a-Ga-Zn-O (cation ratio Ga:Zn = 2:1), Zn atom (neighbours O at 1.96, 2.00, 2.06, 2.11 and 2.17 Å; nearest metal Ga at 2.75 Å; 3.37 Å from the defect) at an O vacancy (charge +2; the missing O was bonded to 3 Ga; nearest metals Ga at 2.4 Å, Ga at 2.5 Å, Ga at 2.6 Å, Ga at 2.8 Å and Zn at 3.0 Å); LAK ΔSCF on r²SCAN geometries (remark: not checked against measurements; a learned potential made the glass; includes a lasting rearrangement of the glass; without the cell's charged background, about 0.2 eV higher per unit of positive charge); core-level Zn 2p binding-energy shift (relative to its element's mean in the defect-free film): -0.42 eV
amorphous InGaZnO4 (cooled at 270 K/ps), Zn atom (neighbours O at 1.89, 1.92, 2.15 and 2.38 Å; nearest metal Zn at 3.03 Å; 1.73 Å from the defect) at an O vacancy (charge +2; the missing O was bonded to 1 In, 1 Ga and 1 Zn; nearest metals Zn at 1.7 Å, In at 2.1 Å, Ga at 2.9 Å, Zn at 3.2 Å and Zn at 3.5 Å); HSE06 ΔSCF on r²SCAN geometries (remark: not checked against measurements; a learned potential made the glass; includes a lasting rearrangement of the glass; without the cell's charged background, about 0.2 eV higher per unit of positive charge); core-level Zn 2p binding-energy shift (relative to its element's mean in the defect-free film): 0.77 eV
a-InGaZnO (In:Ga:Zn = 4:1:1), nearest metal to an H on metal at interstitial H (charge -1); r²SCAN ΔSCF (remark: not checked against measurements; a learned potential made the glass; without the cell's charged background, about 0.2 eV higher per unit of positive charge; some sites include a lasting rearrangement of the glass; most sites probably have a lower form); core-level Zn 2p binding-energy shift (relative to its element's mean in the defect-free film, mean over 5 sites where that is Zn): 0.02 eV; core-level Zn 2p binding-energy shift (relative to its element's mean in the defect-free film, lowest of 5 sites where that is Zn): -0.10 eV; core-level Zn 2p binding-energy shift (relative to its element's mean in the defect-free film, highest of 5 sites where that is Zn): 0.13 eV
a-InGaZnO (In:Ga:Zn = 3:1:2), Zn atom (neighbours O at 1.98, 2.00, 2.09 and 2.33 Å; H at 1.67 Å; nearest metal Ga at 2.99 Å; 1.67 Å from the defect) at an O vacancy holding one H (charge -1; as H on metal; the missing O was bonded to 2 In, 1 Ga and 1 Zn; nearest metals Ga at 1.9 Å, Zn at 1.9 Å, In at 2.1 Å, In at 2.3 Å and In at 3.7 Å); r²SCAN ΔSCF (remark: not checked against measurements; a learned potential made the glass; metals trap two of the electrons, and in HSE06 such forms are almost never as stable as charge +1; without the cell's charged background, about 0.2 eV higher per unit of positive charge); core-level Zn 2p binding-energy shift (relative to its element's mean in the defect-free film): 0.23 eV
a-In-Zn-O (cation ratio In:Zn = 1:2), Zn atom (neighbours O at 1.95, 1.99 and 2.18 Å; H at 1.55 Å; nearest metal Zn at 2.73 Å; 1.55 Å from the defect) at interstitial H (charge -1; as H on metal; nearest metals Zn at 1.5 Å, In at 2.2 Å, Zn at 2.5 Å, In at 2.6 Å and Zn at 2.8 Å); r²SCAN ΔSCF (remark: not checked against measurements; a learned potential made the glass; usually not the lowest form at this charge; includes a lasting rearrangement of the glass; without the cell's charged background, about 0.2 eV higher per unit of positive charge); core-level Zn 2p binding-energy shift (relative to its element's mean in the defect-free film): 0.30 eV
a-InGaZnO (In:Ga:Zn = 3:2:1), Zn atom (neighbours O at 1.92, 1.94, 2.04 and 2.13 Å; nearest metal Ga at 3.02 Å), sample 2, generated by quenching, no defect introduced; LAK ΔSCF on r²SCAN geometries (remark: not checked against measurements; a learned potential made the glass); core-level Zn 2p binding-energy shift (relative to its element's mean in the defect-free film): 0.25 eV
a-InGaZnO (In:Ga:Zn = 2:1:1), Zn atom (neighbours O at 1.90, 1.91 and 2.02 Å; H at 1.70 Å; nearest metal In at 2.97 Å; 1.7 Å from the defect) at an O vacancy holding one H (charge +1; as H on metal; the missing O was bonded to 3 In and 1 Zn; nearest metals Zn at 1.9 Å, In at 2.2 Å, In at 2.4 Å, In at 2.6 Å and In at 3.5 Å); LAK ΔSCF on r²SCAN geometries (remark: not checked against measurements; a learned potential made the glass; without the cell's charged background, about 0.2 eV higher per unit of positive charge); core-level Zn 2p binding-energy shift (relative to its element's mean in the defect-free film): 0.36 eV
a-In-Zn-O (cation ratio In:Zn = 1:5), Zn atom (with a share of the trapped electrons; neighbours O at 1.91, 2.02 and 2.07 Å; nearest metal Zn at 2.58 Å; 1.79 Å from the defect) at an O vacancy (charge 0; the missing O was bonded to 1 In and 3 Zn; nearest metals Zn at 1.7 Å, Zn at 1.8 Å, Zn at 2.1 Å, In at 2.2 Å and Zn at 2.9 Å); HSE06 ΔSCF on r²SCAN geometries (remark: not checked against measurements; a learned potential made the glass; it may ionize in a larger cell); core-level Zn 2p binding-energy shift (relative to its element's mean in the defect-free film): -0.43 eV
a-InGaZnO (In:Ga:Zn = 4:2:3), Zn atom (neighbours O at 1.93, 1.95, 2.02 and 2.05 Å; nearest metal In at 3.04 Å; 2.35 Å from the defect) at interstitial H (charge +1; as a hydroxyl; nearest metals Zn at 2.4 Å, Zn at 2.5 Å, Ga at 2.6 Å, In at 2.7 Å and In at 2.8 Å); LAK ΔSCF on r²SCAN geometries (remark: not checked against measurements; a learned potential made the glass; without the cell's charged background, about 0.2 eV higher per unit of positive charge); core-level Zn 2p binding-energy shift (relative to its element's mean in the defect-free film): 0.30 eV
a-InGaZnO (In:Ga:Zn = 5:1:3), Zn atom (with a share of the trapped electrons; neighbours O at 1.88, 1.92, 1.98 and 2.06 Å; nearest metal In at 2.99 Å; 2.23 Å from the defect) at an O vacancy (charge 0; the missing O was bonded to 3 In and 1 Zn; nearest metals In at 1.7 Å, In at 1.9 Å, Zn at 2.2 Å, In at 2.7 Å and In at 3.5 Å); r²SCAN ΔSCF (remark: not checked against measurements; a learned potential made the glass); core-level Zn 2p binding-energy shift (relative to its element's mean in the defect-free film): 0.11 eV
a-In-Zn-O (cation ratio In:Zn = 1:3), Zn atom (neighbours O at 1.92, 1.94 and 1.94 Å; H at 1.64 Å; nearest metal Zn at 2.68 Å; 1.64 Å from the defect) at an O vacancy holding one H (charge -1; as H on metal; the missing O was bonded to 1 In and 3 Zn; nearest metals Zn at 1.5 Å, Zn at 1.8 Å, In at 2.0 Å, Zn at 2.5 Å and Zn at 3.1 Å); LAK ΔSCF on r²SCAN geometries (remark: not checked against measurements; a learned potential made the glass; it may ionize in a larger cell; metals trap two of the electrons, and in HSE06 such forms are almost never as stable as charge +1; without the cell's charged background, about 0.2 eV higher per unit of positive charge); core-level Zn 2p binding-energy shift (relative to its element's mean in the defect-free film): -0.10 eV
amorphous Al2O3 on amorphous InGaZn4O7, Zn atom (bonded to 3 O at 1.97 to 2.09 Å and 1 C at 2.04 Å; bonded to the added C; 3.8 Å into the amorphous InGaZn4O7 from the interface) at C on O's site with added H (charge 0; spin moment 1 μB; 1.4 Å into the amorphous InGaZn4O7 from the interface) in a stack; r²SCAN ΔSCF on HSE06 geometries (remark: atoms' shifts narrowly missed their lab check; one small model of the interface; the mean of any spin-split line; includes a wider rearrangement of the stack; a lower structure may be missing); core-level Zn 2p binding-energy shift (relative to the same atom without the defect): 0.10 eV
amorphous SiO2 on amorphous InGaZnO4, Zn atom (bonded to 4 O at 1.97 to 2.05 Å; 6.0 Å into the amorphous InGaZnO4 from the interface) in a stack; HSE06 ΔSCF (remark: atoms' shifts narrowly missed their lab check; one small model of the interface); core-level Zn 2p binding-energy shift (relative to the mean line inside the amorphous InGaZnO4): -0.19 eV
a-InGaZnO (In:Ga:Zn = 2:2:1), Zn atom (neighbours O at 1.95, 1.96, 2.02 and 2.05 Å; nearest metal In at 3.05 Å), sample 8, generated by quenching, no defect introduced; LAK ΔSCF on r²SCAN geometries (remark: not checked against measurements; a learned potential made the glass); core-level Zn 2p binding-energy shift (relative to its element's mean in the defect-free film): 0.43 eV
Si, Zn_{Si}–C_{Si}, charge -2, atom: Zn with 1 C at 2.17 Å and 3 Si at 2.41 to 2.42 Å, part of the defect; r²SCAN ΔSCF (remark: such values missed their lab check, which had only other elements; one k-point can split like atoms by about 0.3 eV); core-level Zn 2p binding-energy shift (relative to Zn on Si's site at charge -2): 0.15 eV; initial-state part of the Zn 2p shift (relative to Zn on Si's site at charge -2): -0.24 eV; final-state (screening) part of the Zn 2p shift (relative to Zn on Si's site at charge -2): 0.39 eV
amorphous In-Ga-Zn oxide (In:Ga:Zn = 2:1:2), Zn atom (neighbours O at 1.97, 1.99 and 2.05 Å; H at 1.63 Å; nearest metal Zn at 2.85 Å; 1.63 Å from the defect) at an O vacancy holding two H (charge 0; as two H on metals; the missing O was bonded to 1 In, 1 Ga and 2 Zn; nearest metals Zn at 2.0 Å, Zn at 2.0 Å, Ga at 2.5 Å, In at 2.8 Å and Zn at 3.1 Å); HSE06 ΔSCF on r²SCAN geometries (remark: not checked against measurements; a learned potential made the glass; includes a lasting rearrangement of the glass); core-level Zn 2p binding-energy shift (relative to its element's mean in the defect-free film): 0.67 eV
a-InGaZnO (In:Ga:Zn = 10:1:1), Zn atom (neighbours O at 2.01, 2.01, 2.02, 2.13 and 2.43 Å; nearest metal Ga at 3.01 Å; 2.42 Å from the defect) at interstitial H (charge +1; as a hydroxyl; nearest metals Zn at 2.4 Å, In at 2.6 Å, Ga at 2.6 Å, In at 2.7 Å and In at 2.8 Å); LAK ΔSCF on r²SCAN geometries (remark: not checked against measurements; a learned potential made the glass; without the cell's charged background, about 0.2 eV higher per unit of positive charge); core-level Zn 2p binding-energy shift (relative to its element's mean in the defect-free film): 0.48 eV
a-Ga-Zn-O (cation ratio Ga:Zn = 1:1), metal with a share of the trapped electrons at an O vacancy (charge 0); HSE06 ΔSCF on r²SCAN geometries (remark: not checked against measurements; a learned potential made the glass); core-level Zn 2p binding-energy shift (relative to its element's mean in the defect-free film, highest of 5 sites where that is Zn): 0.38 eV; scatter (1σ) of the core-level Zn 2p binding-energy shift (over 5 sites where that is Zn): 0.26 eV
a-InGaZnO (In:Ga:Zn = 1:1:2), Zn atom (neighbours O at 2.00, 2.07, 2.09 and 2.15 Å; H at 1.66 Å; nearest metal Zn at 2.85 Å; 1.66 Å from the defect) at interstitial H (charge -1; as H on metal; nearest metals Zn at 1.7 Å, Zn at 1.7 Å, Ga at 2.5 Å, Zn at 3.0 Å and Ga at 3.2 Å); HSE06 ΔSCF on r²SCAN geometries (remark: not checked against measurements; a learned potential made the glass; usually not the lowest form at this charge; without the cell's charged background, about 0.2 eV higher per unit of positive charge); core-level Zn 2p binding-energy shift (relative to its element's mean in the defect-free film): -0.10 eV
a-InGaZnO (In:Ga:Zn = 1:3:2), metal atom (of those within 4 Å) whose 1s level changes most at an O vacancy (charge +2); HSE06 ΔSCF on r²SCAN geometries (remark: not checked against measurements; a learned potential made the glass; without the cell's charged background, about 0.2 eV higher per unit of positive charge; most sites include a lasting rearrangement of the glass); core-level Zn 2p binding-energy shift (relative to its element's mean in the defect-free film, mean over 9 sites where that is Zn): 0.32 eV; core-level Zn 2p binding-energy shift (relative to its element's mean in the defect-free film, lowest of 9 sites where that is Zn): -0.57 eV; core-level Zn 2p binding-energy shift (relative to its element's mean in the defect-free film, highest of 9 sites where that is Zn): 1.27 eV; core-level Zn 2p binding-energy shift (relative to its element's mean in the defect-free film, mean over the 3 sites where it's bonded to 3 O): 0.88 eV; core-level Zn 2p binding-energy shift (relative to its element's mean in the defect-free film, mean over the 4 sites where it's bonded to 4 O): -0.12 eV
wurtzite ZnO in P63mc, Ge on Zn's site, charge +2, atom: Zn with 4 O at 1.93 to 2.11 Å, 3.3 Å from the defect; r²SCAN ΔSCF (remark: such values missed their lab check, which had only other elements); core-level Zn 2p binding-energy shift (relative to the perfect crystal): 1.06 eV; initial-state part of the Zn 2p shift (relative to the perfect crystal): 1.07 eV; final-state (screening) part of the Zn 2p shift (relative to the perfect crystal): -0.01 eV
a-InGaZnO (In:Ga:Zn = 1:2:1), Zn atom (with a share of the trapped electrons; neighbours O at 1.95, 1.99 and 2.07 Å; nearest metal In at 2.67 Å; 1.75 Å from the defect) at an O vacancy holding one H (charge -1; as H on metal; the missing O was bonded to 3 Ga; nearest metals In at 1.6 Å, Zn at 1.7 Å, In at 2.6 Å, Ga at 2.7 Å and Zn at 3.9 Å); HSE06 ΔSCF on r²SCAN geometries (remark: not checked against measurements; a learned potential made the glass; metals trap two of the electrons, and in HSE06 such forms are almost never as stable as charge +1; without the cell's charged background, about 0.2 eV higher per unit of positive charge); core-level Zn 2p binding-energy shift (relative to its element's mean in the defect-free film): -0.06 eV
amorphous In-Zn oxide (In:Zn = 1:1), Zn atom (neighbours O at 1.95, 1.98 and 2.12 Å; H at 1.63 Å; nearest metal In at 2.95 Å; 1.63 Å from the defect) at an O vacancy holding one H (charge +1; as H on metal; the missing O was bonded to 1 In and 3 Zn; nearest metals Zn at 1.9 Å, Zn at 2.0 Å, Zn at 2.1 Å, Zn at 2.7 Å and In at 3.0 Å); r²SCAN ΔSCF (remark: not checked against measurements; a learned potential made the glass; includes a lasting rearrangement of the glass; without the cell's charged background, about 0.2 eV higher per unit of positive charge); core-level Zn 2p binding-energy shift (relative to its element's mean in the defect-free film): 0.27 eV